First-principles data

γ-N5P3, at 600 K by r²SCAN => lattice thermal conductivity (a) 71 W/(m K), lattice thermal conductivity (b) 17 W/(m K), lattice thermal conductivity (c) 13 W/(m K)